NiPd4 (I4/mmm)
functional: SevenNet-0 (machine-learned potential)
elastic modulus C44: 84.62 GPa
Poisson's ratio from the Hill-averaged bulk and shear moduli: 0.363
polycrystalline longitudinal sound velocity: 4.639 km/s
polycrystalline transverse sound velocity: 2.153 km/s
Debye temperature from elastic wave velocities: 295.1 K

CdZn5S5Se (Cm), neutral S vacancy (site 4 of 5), 36-atom cell, from the pure elements
functional: DFT (PBEsol)
remark: doubtful: it relaxed to a cell whose proportions differ from the given one's by over 8%
E_f: 3.68 eV

Ni3Sn-type InTi3, tantalum incorporated on the indium sublattice (Ta_In), 1 in every 6 substituted
functional: r2SCAN meta-GGA
electronic DOS in a window of about ±0.4 eV centered on the Fermi energy: 1.097 states/eV per atom

HfSc4N5(010) slab (Immm), 4.5 Å thick film
functional: DFT (PBEsol)
electronic DOS in a window of about ±0.2 eV centered on the Fermi energy: 0.292 states/eV per atom

NiFeY10Te8 (P4/m)
functional: MACE-MPA-0 (machine-learned potential)
Debye temperature from elastic wave velocities: 243.0 K

MnKCl3(100) slab (P4/mbm), 3.4 Å thick film
functional: BLYP
remark: not the ground state
largest single-site spin moment (m_max): 4.648 μ_B

Cs2TeCl4Br2 (I4/mmm), neutral vacancy on the cesium sublattice (V_Cs), 36-atom simulation cell
functional: MS-B86bl
remark: doubtful: the moment doesn't fit the electron count, so bands are partly filled on this k-mesh
total magnetic moment per cell: 0.750 μ_B
largest single-site spin moment (m_max): 0.032 μ_B

CuAu5 (P-62m), neutral interstitial oxygen (O_i), 36-atom simulation cell
functional: HSE06 hybrid DFT
remark: doubtful
electronic DOS in a window of about ±0.4 eV centered on the Fermi energy: 0.276 states/eV per atom

TlYGeBr6, (11-20)-oriented film, thickness t ≈ 14 Å (ordered-cell indices), I substitution at the outermost Br sites
functional: DFT-LDA
EA: 3.60 eV

TlMgCsCl6(11-20) slab (P312), 13.3 Å thick film
functional: HSE06 hybrid DFT
calculated minimum vertical band gap: 3.172 eV

Ni3La4O8 (Fmmm), aluminum incorporated on the nickel sublattice (Al_Ni) (site 1 of 2), 1 in every 6 substituted
functional: r2SCAN meta-GGA
electronic DOS in a window of about ±0.4 eV centered on the Fermi energy: 0.087 states/eV per atom
electron spin polarization in an energy window around EF: 36.79 %
total magnetic moment per cell: 4.72 μ_B
largest single-site spin moment (m_max): 1.016 μ_B

AlCr3Mn2Se8 (R-3m)
functional: mTASK
largest single-site spin moment (m_max): 4.547 μ_B

V3Mo2Rh (P4/mmm), (110) surface, 6.4 Å film
functional: HSE06 hybrid DFT
calculated E_gap: 0.00 eV

CaFeTeO6 (P312), neutral H interstitial, 27-atom cell, from the pure elements
functional: DFT-LDA
remark: doubtful: it includes the strain energy of another functional's geometry
E_f: 2.36 eV

Zn2Si3O8 (C2/m), neutral O vacancy (next to 1 Si), 39-atom cell, from the pure elements
functional: HSE06 hybrid DFT
E_f: 4.21 eV

BaAgI3 (C2/m), (001) surface, 5.1 Å film
functional: MACE-MPA-0 (machine-learned potential)
surface energy per unit area: 0.05 J/m2

Ga4Pt2Pd2La3 (Immm)
functional: r2SCAN meta-GGA
E_f: -1.00 eV atom⁻¹

Au2YMg2 (I4/mmm)
functional: DFT (PBEsol)
electronic DOS in a window of about ±0.4 eV centered on the Fermi energy: 0.527 states/eV per atom

TiMoC2 (R-3m)
functional: HSE06 hybrid DFT
remark: doubtful: it includes the strain energy of another functional's geometry
E_f: -0.53 eV atom⁻¹

Mg2Pd5Ag2Au3 (C2/m)
functional: MS-PBEl
remark: doubtful: it includes the strain energy of another functional's geometry
E_f: -0.37 eV atom⁻¹

InZr4GeN2 (P-6m2)
functional: BEEF-vdW
electronic DOS in a window of about ±0.4 eV centered on the Fermi energy: 0.456 states/eV per atom

Na2Cu2CrTe4 (C2/m)
functional: r2SCAN meta-GGA
E_f: -0.54 eV atom⁻¹

Tl2CsH3F6 (C2/m)
functional: r2SCAN meta-GGA
effective mass of electrons: 0.95 m0

Al5P2As2Sb (Cm), (010) surface, 6.0 Å film
functional: BEEF-vdW
remark: doubtful: it includes the strain energy of another functional's geometry
surface energy per unit area: 0.82 J/m2

wolframite-type MoNiO4 (P2/c)
functional: PBEsol+DMFT
maximum PM-phase persistent d-shell moment: 1.812 μ_B
largest unscreened (instantaneous) d-shell local moment: 1.871 μ_B

AgScTe2(11-20) slab (R3m), 6.3 Å thick film
functional: r2SCAN meta-GGA
surface energy per unit area: 0.42 J/m2

ZrNi2Al5 (I4/mmm)
functional: r2SCAN meta-GGA
mean atomic volume: 14.5 Å3/atom

BaLuAuTe3 (Cmcm)
functional: SevenNet-l3i5 (machine-learned potential)
Debye temperature from elastic wave velocities: 124.7 K

SnHgSe(11-20) slab (P3m1), 8.3 Å thick film
functional: DFT-LDA
EA: 3.75 eV

Rb4FrH5(100) slab (Immm), 4.2 Å thick film
functional: DFT (PBEsol)
calculated minimum vertical band gap: 2.534 eV

SnAuSb (P213), sulfur incorporated on the antimony sublattice (S_Sb), 1 in every 8 substituted
functional: r2SCAN meta-GGA
unit-cell parameter a: 6.663 Å
average nearest-neighbor distance at the 4-coordinate dopant site: 2.697 Å
relative variation of the volume per atom: -1.137 %

GaAgAuSc, (110)-oriented film, ca. 9 Å thick, outermost silver exchanged for zinc
functional: DFT (PBEsol)
electronic DOS in a window of about ±0.2 eV centered on the Fermi energy: 0.498 states/eV per atom